Simulation summary

crystal, case, method, remark, result
corundum (aluminum(III) oxide), "nearest-neighbor Va_Al–H_i pair, charge -2, atom: Al with 6 O at 1.84 to 1.98 Å, 2.5 Å from the defect", r²SCAN ΔSCF, "such values missed their lab check, which had only other elements", core-level Al 2p binding-energy shift (relative to the perfect crystal) -1.42 eV; initial-state part of the Al 2p shift (relative to the perfect crystal) -1.46 eV; final-state (screening) part of the Al 2p shift (relative to the perfect crystal) 0.04 eV
amorphous HfO2 film on amorphous Al2O3, Al atom (bonded to 3 O at 1.81 to 1.86 Å and 1 Hf at 2.99 Å; 1.6 Å from the defect's centre; 0.2 Å into the amorphous HfO2 from the interface) at an O vacancy (charge -1; spin moment 1 μB; 1.7 Å into the amorphous HfO2 from the interface) in a stack, HSE06 ΔSCF, atoms' shifts narrowly missed their lab check; one small model of the interface; the mean of any spin-split line; includes a wider rearrangement of the stack; the frozen core made Al's shifts 12% off in test molecules, core-level Al 2p binding-energy shift (relative to the same atom without the defect) -1.84 eV